Computed values

RhTe on 3C-SiC(110) by DFT (r2SCAN) => interface energy 1.44 J/m²
PtSn<sub>4</sub>/3C-SiC(100) contact by DFT (r2SCAN) => interface energy 1.19 J/m²
EuSi<sub>2</sub>/Si(110) contact by DFT (r2SCAN) => interface energy 1.09 J/m²
ErAu/Ga<sub>2</sub>AsSb(001) contact by DFT (r2SCAN) => interface energy -0.15 J/m²
TaN/O-terminated diamond(111) contact by DFT (r2SCAN) => interface energy -6.09 J/m²
Pd/H-terminated diamond(100) contact by DFT (r2SCAN) => interface energy 1.65 J/m²
Sc on CdZnTe2(001) by DFT (r2SCAN) => interface energy -1.36 J/m²
LuB<sub>2</sub>/β-Ga<sub>2</sub>O<sub>3</sub>(010) contact by DFT (r2SCAN) => interface energy -1.91 J/m²
ErSi on AlGaN2(10-10) by DFT (r2SCAN) => interface energy 0.64 J/m²
Fe<sub>5</sub>Si<sub>3</sub>/Si(100) contact, with Al segregation by DFT (r2SCAN) => interface energy 0.97 J/m²
MoN/c-BN(110) contact by DFT (r2SCAN) => interface energy 2.22 J/m²
PdSn<sub>4</sub>/Si(111) contact by DFT (r2SCAN) => interface energy 0.53 J/m²
PtSn<sub>4</sub>/GaN(0001) contact by DFT (r2SCAN) => interface energy 1.27 J/m²
Lu5Si3 on AlGaN2(000-1) by DFT (r2SCAN) => interface energy 0.18 J/m²
CrSi on 3C-SiC(001) by DFT (r2SCAN) => interface energy 1.94 J/m²
TaN/In<sub>2</sub>AsP(001) contact by DFT (r2SCAN) => interface energy 0.95 J/m²